* tetragonal Sr<sub>2</sub>TiRuS<sub>6</sub> (space group I4/m, no. 87): LAK (remark: doubtful: it includes the strain energy of another functional's geometry) formation energy -1.40 eV/atom
* orthorhombic NiNbSi<sub>2</sub> (space group Pmmm, no. 47): MACE-MPA-0 (machine-learned potential) (remark: doubtful: it relaxed to a cell whose proportions differ from the given one's by over 8%) formation energy -0.38 eV/atom
* orthorhombic Ga<sub>3</sub>AlN<sub>2</sub>Sb<sub>2</sub> (space group Pmm2, no. 25): PBEsol formation energy -0.07 eV/atom
* trigonal Zn<sub>6</sub>S<sub>2</sub>Se<sub>3</sub>Te (space group P3m1, no. 156): LDA formation energy -0.66 eV/atom